An O atom (neighbours Zn at 1.85 Å (which has 3 O), In at 2.03 Å (4 O), In at 2.22 Å (6 O); 3.19 Å from the defect) at an O vacancy (charge +2; the missing O was bonded to 2 In and 1 Zn; nearest metals Zn at 2.0 Å, In at 2.0 Å, In at 2.6 Å, Ga at 3.1 Å and Ga at 3.2 Å) in amorphous InGaZnO4 generated with a cooling rate of 270 K/ps was studied in HSE06 on r²SCAN geometries (remark: such values missed their lab check; a learned potential made the glass), where its quadrupole coupling C_Q of ¹⁷O equals 6.16 MHz and its field-gradient asymmetry η equals 0.48.